Computed values

At the RPBE + a Boltzmann size-effect model level, L1₂-ordered AgPt3 (single-crystalline, specularity parameter p = 0, average over crystal orientations) (remark: not checked against measurements; its bulk resistivity comes from a calculation that missed its lab check) shows a line resistivity at 295 K (5 nm CD, aspect ratio 1) of 25.5 μΩ·cm, a line resistivity at 295 K (10 nm CD, aspect ratio 1) of 17.9 μΩ·cm, a line resistivity at 295 K (20 nm CD, aspect ratio 1) of 13.8 μΩ·cm and a line resistivity at 295 K (50 nm CD, aspect ratio 1) of 11.4 μΩ·cm. At the r2SCAN + a Boltzmann size-effect model level, NiSi (space group Pmmn) ((100) top surface, current along [010], single crystal with fully diffuse surfaces, with the a axis shorter than b) (remark: not checked against measurements; its bulk resistivity comes from a calculation that missed its lab check) shows a line resistivity at 295 K (5 nm CD, aspect ratio 1) of 41.6 μΩ·cm, a line resistivity at 295 K (10 nm CD, aspect ratio 1) of 25.9 μΩ·cm and a line resistivity at 295 K (20 nm CD, aspect ratio 1) of 18.0 μΩ·cm. According to r2SCAN + a Boltzmann size-effect model, C49 TiSi2 (space group Cmcm) (averaged over orientations, single crystal with fully diffuse surfaces) (remark: not checked against measurements; its bulk resistivity comes from a calculation that missed its lab check) has a line resistivity at 295 K (5 nm CD, aspect ratio 1) of 77.1 μΩ·cm, a line resistivity at 295 K (10 nm CD, aspect ratio 1) of 49.1 μΩ·cm, a line resistivity at 295 K (20 nm CD, aspect ratio 1) of 34.8 μΩ·cm and a line resistivity at 295 K (50 nm CD, aspect ratio 1) of 26.3 μΩ·cm. At the PBEsol + a Boltzmann size-effect model level, tetragonal MoSi2 (single-crystalline, specularity parameter p = 0, average over crystal orientations) (remark: not checked against measurements; its bulk resistivity comes from a calculation that missed its lab check) shows a line resistivity at 295 K (5 nm CD, aspect ratio 1) of 125 μΩ·cm, a line resistivity at 295 K (10 nm CD, aspect ratio 1) of 70.2 μΩ·cm, a line resistivity at 295 K (20 nm CD, aspect ratio 1) of 42.6 μΩ·cm and a line resistivity at 295 K (50 nm CD, aspect ratio 1) of 25.9 μΩ·cm.